DFT results

At the MACE-MPA-0 (machine-learned potential) level, Mg4CdHgAs4 [Pm] (remark: without LO-TO splitting) shows a maximum zone-center phonon frequency (no LO-TO splitting) of 235 cm^-1.
According to DFT-PBEsol, GeMn₂MoO₇ [#8] has an average volume per atom of 13 Å³ per atom.
At the PET-OMAD-S (machine-learned potential) level, C15 ScAl2 [Fd-3m] (-0.75% uniaxial strain along [111]) shows an average volume per atom of 18 Å³ per atom.
At the DFT-PBEsol level, Al₅CuNbTi [#123] (-1% isotropic strain within the (001) plane) shows an average volume per atom of 15 Å³ per atom.